Simulation summary

r2SCAN meta-GGA gives orthorhombic Al10HfMn2 [Cmcm] a mean Bader charge (Mn) of -3.51 e and a mean Bader charge (Al) of 0.57 e.
r²SCAN+rVV10 gives Cs3CoO2 [Pnma] a mean Bader charge (Cs) of 0.75 e, a mean Bader charge (Co) of 0.37 e and a mean Bader charge (O) of -1.31 e.
r²SCAN+U gives triclinic Ag3CoF7 [P1] a mean Bader charge (Ag) of 0.98 e, a mean Bader charge (Co) of 1.96 e and a mean Bader charge (F) of -0.70 e.
r²SCAN+rVV10 predicts that tetragonal PuSb [P4/mmm] has a mean Bader charge (Pu) of 1.05 e and a mean Bader charge (Sb) of -1.05 e.